First-principles data

PET-OMat-S (machine-learned potential) predicts that a neutral B_i center in NaSr4B3N6 (Im-3m) (28 atoms per supercell, pure elements as reference) has an energy of formation of 3.13 eV.

HSE06 predicts that a neutral Sn_Pd center in PdAgCu4Sn2 (Pm) (32 atoms per supercell, pure elements as reference) (remark: doubtful: it includes the strain energy of another functional's geometry) has an energy of formation of 2.42 eV.

GGA-PBEsol predicts that a neutral O_i center in WCr4 (I4/m) (W-rich limit, 25-atom supercell) has an energy of formation of -0.86 eV.

GGA-PBEsol predicts that a neutral Zr_Mn center in Na2MnZrSe4 (P2/m) (32 atoms per supercell, pure elements as reference) (remark: not the ground state) has an energy of formation of -2.53 eV.

OFR2 predicts that a neutral Vac_Ge center (site 4 of 6) in SnGe6Se3Te4 (Cm) (42 atoms per supercell, pure elements as reference) (remark: doubtful: it includes the strain energy of another functional's geometry) has an energy of formation of 0.60 eV.

TM gives a neutral P_In center (site 6 of 7) in In7P3AsSb3 (Cm) (42 atoms per supercell, pure elements as reference) (remark: doubtful: it includes the strain energy of another functional's geometry) an energy of formation of 2.25 eV.

r²SCAN+SOC predicts that a neutral W_Ru center in NbWRuCo5 (Pmm2) (32 atoms per supercell, pure elements as reference) (remark: doubtful: it includes the strain energy of another functional's geometry) has an energy of formation of 0.92 eV.

GGA-PBEsol gives a neutral Pd-on-Zr antisite in ZrPdAs (P31m) (27-atom cell, from the pure elements) an energy of formation of 1.38 eV.

r²SCAN gives a neutral H_i center in Cu3Al (P6_3/mmc) (Al-rich limit, 24-atom supercell) an energy of formation of 0.56 eV.

HSE06 predicts that a neutral Vac_B center in YbPt2B (P6_222) (36 atoms per supercell, pure elements as reference) (remark: doubtful: it includes the strain energy of another functional's geometry) has an energy of formation of 1.78 eV.

r²SCAN+rVV10 gives a neutral Vac_Rb center (13-fold site) in Rb5CoTeO2 (P4/mmm) (36 atoms per supercell, pure elements as reference) an energy of formation of 1.34 eV.

r²SCAN gives a neutral Pd vacancy (site 1 of 4) in LaY2Pd9 (P4/mmm) (24-atom cell, from the pure elements) an energy of formation of 1.28 eV.

HSE06 gives a neutral Pt_i center in ScPtGe (Pnma) (24 atoms per supercell, pure elements as reference) (remark: doubtful: it includes the strain energy of another functional's geometry) an energy of formation of 1.38 eV.

r²SCAN predicts that a neutral Vac_Ni center in Co2Ni3Cu (P-3m1) (36 atoms per supercell, pure elements as reference) has an energy of formation of 1.57 eV.

rev-vdW-DF2 predicts that a neutral Te-on-Ti antisite in TiMoS2Te2 (P-6m2) (24-atom cell, from the pure elements) has an energy of formation of 4.45 eV.

r²SCAN+D3(BJ)-ATM gives a neutral Nb vacancy (13-fold site) in Nb2Te (P4/nmm) (24-atom cell, Te-rich) an energy of formation of 1.33 eV.